Fe7Rh in Im-3m, (1 1 0) surface | RPBE | RPBE adsorption energy of O: -0.74 eV | RPBE adsorption energy of C: 1.26 eV | ΔE_C* − ΔE_O* (RPBE): 2.006 eV
YFe2B2 in I4/mmm | r2SCAN | ρ: 6.20 g/cc | decomposition energy ΔE_d (compound minus competing phases): 44 meV per atom | atomization energy per atom: 5.51 eV per atom | density of states at the Fermi level: 0.33 per eV per atom